Calculated properties

Calculations on an O atom (bonded to 3 Ga; 3.21 Å from the defect) at interstitial H (charge +1; as a hydroxyl; nearest metals Ga at 2.3 Å, Zn at 2.5 Å, In at 2.6 Å, Ga at 2.8 Å and Zn at 3.4 Å) in amorphous InGaZnO4 with a low mass density of 5.24 g cm⁻³ with DFT (r2SCAN) (remark: such values missed their lab check; a learned potential made the glass; includes a lasting rearrangement of the glass) yield a ¹⁷O C_Q of 4.81 MHz and a ηQ of 0.65.